Simulation summary

[r²SCAN] CeRh3 in Pm-3m, No. 221: plasma energy = 5.44 eV, RMS Fermi velocity = 4.90 ×10⁵ m/s, ρ·λ = 8.33 ×10⁻¹⁶ Ω m²
[HSE] LuO8V2Y in I-4m2, No. 119: theoretical energy gap = 4.48 eV
[HSE] F2K5O4Rh in Amm2, No. 38: theoretical energy gap = 2.58 eV
[r2SCAN+rVV10] C12H18O2S in C2, No. 5: density of states effective mass for electrons = 3.5 m0, Nc at 300 K = 1.6e+20 cm^-3, CB1–CB2 separation = 0.31 eV, effective mass of holes = 33 m0, DOS effective mass m*_DOS (holes) = 12 m0, effective density of states in the valence band at 300 K = 1.1e+21 cm^-3
[r²SCAN] As3S2Sc6Te in C2/m, No. 12: imaginary dielectric function ε2 (interband only) at 0.5 eV = 21, imaginary dielectric function ε2 (interband only) at 0.75 eV = 5.2, imaginary dielectric function ε2 (interband only) at 1 eV = 3.1, imaginary dielectric function ε2 (interband only) at 1.25 eV = 2.5, imaginary dielectric function ε2 (interband only) at 1.5 eV = 3.7, imaginary dielectric function ε2 (interband only) at 2 eV = 5.9
[r²SCAN] As2CaCuO7 in P21/c, No. 14: dNN(As–O) = 1.66 angstrom, dNN(Cu–O) = 1.93 angstrom, dNN(Ca–O) = 2.34 angstrom
[r2SCAN+rVV10 shifted to the HSE06 gap] CrRbSe4Sn in Pm, No. 6: static index of refraction (electronic only) = 2.67, high-frequency relative permittivity = 7.12, optical constant n at 589 nm = 2.98, Δn(λ → ∞) = 0.396, optical anisotropy Δn (589 nm) = 0.479, direct absorption edge (α = 1 μm⁻¹) = 1.58 eV
[r2SCAN+rVV10] AuLa2Sb4 in P-4m2, No. 115: imaginary dielectric function ε2 (interband only) at 3 eV = 13, imaginary dielectric function ε2 (interband only) at 5 eV = 8.2